First-principles data

According to HSE, the (100) surface of WAg (Cmme) (6.3 Å film) has a density of states within about 0.2 eV of the Fermi energy of 0.483 states/eV per atom.
At the HSE level, a neutral Zr vacancy (site 2 of 3) in Zr3TiAs4 (P3m1) (32-atom cell) shows a density of states within about 0.4 eV of the Fermi energy of 0.354 states/eV per atom.
At the PBEsol+DMFT level, the neutral Pd vacancy (site 3 of 4) in Hf2MnPd9 (P4/mmm) (24-atom cell) shows a largest screened d-shell local moment in the paramagnetic phase of 4.120 μB and a largest unscreened (instantaneous) d-shell local moment of 4.189 μB.
At the MGGAC level, the (110) surface of MgPd2Sb (Fm-3m) (9.1 Å film) shows a calculated VBM–CBM gap of 0.00 eV.
At the r²SCAN level, a (110) film of Cs2LiFeCl6 (about 14 Å thick, with F for the outermost Cl) shows an EA of 5.08 eV.
At the MS0 level, Y7PbN8 (Fmmm) (close pair) (remark: doubtful: it includes the strain energy of another functional's geometry) shows an energy of the pair relative to the two isolated defects of 0.036 eV.
According to r²SCAN, a neutral Au-on-Y antisite in Y2PdAu3Ga4 (P-4m2) (30-atom cell) has a density of states within about 0.4 eV of the Fermi energy of 0.396 states/eV per atom.
At the DFT-LDA level, a (1 1 0)-oriented surface of Zr4Co (Ibam) (10.9 Å film) shows a density of states within about 0.2 eV of the Fermi energy of 1.173 states/eV per atom.
According to r2SCAN+D3(BJ), ZrSeTe (P63mc) has a volume per atom of 28.9 A^3/atom.
At the r²SCAN level, Zn substituting for Al in AuAl (I4/mcm) (1 in 16) shows a lattice parameter a of 8.754 Å, a c-axis lattice parameter of 4.782 Å, a ⟨d⟩ from the doped site to its 6 NNs of 2.632 Å and a per-atom volume change ΔV/V0 of -0.003 %.
According to HSE, a P substitutional on N (next to 1 Ge and 2 Si) in GeSiN2O (Pmm2) (1 in 16) has a calculated maximum gap around the Fermi energy of 4.577 eV and a calculated energy separation between the highest filled and lowest empty states of 4.577 eV.
According to HSE, a neutral Au-on-Sc antisite (14-fold site) in MgSc3Au2 (P4/mmm) (54-atom cell, from the pure elements) (remark: doubtful: it includes the strain energy of another functional's geometry) has a formation energy of 0.34 eV.